When a substitutional O impurity at the As site (O_As) in chalcopyrite GaAlAs₂ is calculated with r2SCAN with HSE06 band edges, the zero-phonon energy for electron capture at a centre of charge 0 is 1.14 eV, the E_rel (e⁻ capture at q = 0) is 0.81 eV, the mean energy of the phonons coupled to electron capture by a center of charge 0 is 18 meV, the lower bound on the Huang–Rhys factor S for electron capture in charge state 0 is 44.2 and the classical barrier for electron capture by multiphonon emission at a center of charge 0 is 0.03 eV.
We ran DD-RSH-CAM on a substitutional Sn impurity at the S site (Sn_S) in tungstenite (WS₂) (space group P6₃/mmc) and found that its zero-phonon energy for electron capture at a centre of charge 0 is 0.90 eV, its E_rel (e⁻ capture at q = 0) is 0.15 eV, its mean energy of the phonons coupled to electron capture by a center of charge 0 is 21 meV, its lower bound on the Huang–Rhys factor S for electron capture in charge state 0 is 7.0, its classical barrier for electron capture by multiphonon emission at a center of charge 0 is 0.95 eV and its PL peak position for radiative electron capture by the 0 charge state is 0.75 eV.
When a substitutional Rh impurity at the Zr site (Rh_Zr) in tetragonal ZrO₂ (space group P4₂/nmc) is calculated with HSE (remark: further charges may be stable), the zero-phonon energy for electron capture at a centre of charge 0 is 3.28 eV, the E_rel (e⁻ capture at q = 0) is 0.90 eV, the mean energy of the phonons coupled to electron capture by a center of charge 0 is 78 meV, the lower bound on the Huang–Rhys factor S for electron capture in charge state 0 is 11.6, the classical barrier for electron capture by multiphonon emission at a center of charge 0 is 1.57 eV and the PL peak position for radiative electron capture by the 0 charge state is 2.38 eV.
When a substitutional K impurity at the Ba site (K_Ba) in cubic Ba₂InNbO₆ (space group Fm-3m) is calculated with r2SCAN with HSE06 band edges, the zero-phonon energy for electron capture at a centre of charge 0 is 4.51 eV, the E_rel (e⁻ capture at q = 0) is 1.04 eV, the mean energy of the phonons coupled to electron capture by a center of charge 0 is 49 meV, the lower bound on the Huang–Rhys factor S for electron capture in charge state 0 is 21.2, the classical barrier for electron capture by multiphonon emission at a center of charge 0 is 2.90 eV and the PL peak position for radiative electron capture by the 0 charge state is 3.47 eV.
We ran r2SCAN+rVV10 with HSE06 band edges on antisite Se on the Cd sublattice (Se_Cd) in tetragonal Cd₂TeSe (space group P-4m2) (remark: further charges may be stable) and found that its zero-phonon energy for electron capture at a centre of charge +1 is 1.19 eV, its E_rel (e⁻ capture at q = +1) is 0.50 eV, its mean energy of the phonons coupled to electron capture by a center of charge +1 is 15 meV, its lower bound on the Huang–Rhys factor S for electron capture in charge state +1 is 32.9, its classical barrier for electron capture by multiphonon emission at a center of charge +1 is 0.24 eV and its PL peak position for radiative electron capture by the +1 charge state is 0.69 eV.
We ran r2SCAN+rVV10 with HSE06 band edges on a Cl vacancy defect (v_Cl) in orthorhombic WO₂Cl₂ (space group Pmc2₁) (remark: further charges may be stable) and found that its zero-phonon line energy E_ZPL for capture of a hole by the defect with charge 0 is 2.27 eV, its reorganisation energy λ for hole capture by a centre of charge 0 is 0.60 eV, its avg. phonon energy (h⁺ capture at q = 0) is 71 meV, its lower-bound Huang-Rhys factor for capture of a hole by the defect with charge 0 is 8.4, its classical barrier for nonradiative hole capture in charge state 0 is 1.16 eV and its peak emission energy Eem for hole capture at charge 0 (if radiative) is 1.67 eV.
When a Te vacancy defect (v_Te) in monoclinic Bi₃SbTe₆ (space group P2₁/m) (site 2e at 0.75 0.25 0.22) is calculated with r2SCAN+rVV10 with HSE06 band edges (remark: further charges may be stable), the zero-phonon energy for electron capture at a centre of charge +1 is 0.59 eV, the E_rel (e⁻ capture at q = +1) is 0.27 eV, the mean energy of the phonons coupled to electron capture by a center of charge +1 is 9 meV, the lower bound on the Huang–Rhys factor S for electron capture in charge state +1 is 30.1, the classical barrier for electron capture by multiphonon emission at a center of charge +1 is 0.09 eV and the PL peak position for radiative electron capture by the +1 charge state is 0.32 eV.
When S vacancy in RhSF (space group P3m1) is calculated with r2SCAN+rVV10 with HSE06 band edges (remark: further charges may be stable), the zero-phonon line energy E_ZPL for capture of a hole by the defect with charge -1 is 1.03 eV, the reorganisation energy λ for hole capture by a centre of charge -1 is 0.29 eV, the avg. phonon energy (h⁺ capture at q = -1) is 26 meV, the lower-bound Huang-Rhys factor for capture of a hole by the defect with charge -1 is 11.0, the classical barrier for nonradiative hole capture in charge state -1 is 0.49 eV and the peak emission energy Eem for hole capture at charge -1 (if radiative) is 0.75 eV.